{"formula": "BaHg2Pb2", "sg": "I4/mmm", "case": "element: Ba", "xc": "PBEsol, harmonic", "single-axis r.m.s. vibration amplitude of barium at 298 K calculated with the PBEsol functional [Å]": 0.147}